Calculated properties

Within HSE06 ΔSCF on r2SCAN+rVV10 geometries, a surface Hf atom (bonded to 6 O, and to Cl of the adsorbate; 0.8 Å below the adsorbate-free surface's top heavy atom; one of 4 alike) beside reacted NbCl5 (split into Cl4Nb (on Hf and O) and Cl (on Hf)) on bare monoclinic HfO2(-111) (coverage 0.76 per nm²) (remark: its lab check passed, but had no case like this; its calibration, in a metal, may not carry over; other products may be lower; less sure for a transition metal in a compound) is found to have a Hf 4f7/2 core ionization energy (relative to the vacuum level of the surface with no adsorbate, calibrated using one experimental peak) of 21.60 eV.